First-principles data

low-density a-InGaZnO4 model with ρ = 5.53 g·cm⁻³, In atom (bonded to 5 O; 3.97 Å from the defect) at an O vacancy (charge +2; the missing O was bonded to 2 In and 1 Ga; nearest metals In at 2.1 Å, In at 2.5 Å, Ga at 2.6 Å, Ga at 3.2 Å and Zn at 3.6 Å)
functional: r²SCAN
remark: such values missed their lab check, which had only other elements; a learned potential made the glass; includes a lasting rearrangement of the glass; the sign means little, as η is near 1
quadrupole coupling C_Q of ¹¹⁵In: 246 MHz
field-gradient asymmetry η: 0.99